When ordered ZrSi0.5Ge0.5O4 (I-4m2, #119) is calculated with SOGGA, the B0 is 214 GPa.